According to r2SCAN+rVV10, RbHgPuS3 (Cmcm, #63) has a 4p orbital population per Rb atom (occupied states) of 6.0, a normalized first moment of the occupied Rb 4p projected density of states about the VBM of -11.57 eV, a 5d orbital population per Hg atom (occupied states) of 9.9, a normalized first moment of the occupied Hg 5d projected density of states about the VBM of -7.87 eV, a 6d orbital population per Pu atom (occupied states) of 2.1 and a 5f orbital population per Pu atom (occupied states) of 5.4.
At the r2SCAN meta-GGA level, MnRuRhGa (F-43m) shows a 3d orbital population per Mn atom (occupied states) of 5.5, a manganese 3d band centre (filled states only, Fermi level at zero) of -2.83 eV, a 4d orbital population per Ru atom (occupied states) of 7.5, a ruthenium 4d band centre (filled states only, Fermi level at zero) of -2.38 eV, a 4d orbital population per Rh atom (occupied states) of 8.4 and a rhodium 4d band centre (filled states only, Fermi level at zero) of -2.89 eV.
According to r2SCAN+rVV10, Eu2SnBr6 (R-3m, #166) has a transport spin polarization of -24 %.
According to r2SCAN+rVV10, YAuS2 (P6_3/mmc, #194) has a formation enthalpy of -1.46 eV per atom.
According to r2SCAN+rVV10, Cs2EuBr2Cl2 (I4/mmm) has a net magnetization of 1.00 μ_B/atom.
At the r2SCAN+rVV10 level, YZrTe3 (C2/m, #12) shows a tellurium 5p band centre (filled states only, Fermi level at zero) of -3.41 eV.
According to r2SCAN meta-GGA, Pd3CuTe (P2_1/m, #11) has an ε_2 at 0.5 eV excluding the intraband (Drude) term of 74, an ε_2 at 0.75 eV excluding the intraband (Drude) term of 45, an ε_2 at 1 eV excluding the intraband (Drude) term of 38, an ε_2 at 1.25 eV excluding the intraband (Drude) term of 31, an ε_2 at 1.5 eV excluding the intraband (Drude) term of 24 and an ε_2 at 2 eV excluding the intraband (Drude) term of 16.
At the r2SCAN meta-GGA level, Na2SnGe2O6(OH)2 (P-1, #2) shows a bulk-to-shear modulus ratio of 1.71, a longitudinal wave speed c_L of 5.21 km s⁻¹, a transverse sound velocity of 2.99 km s⁻¹, an average sound velocity of 3.32 km s⁻¹, a Debye temp. of 435 K and a κ_L,min of 1.2 W/(m·K).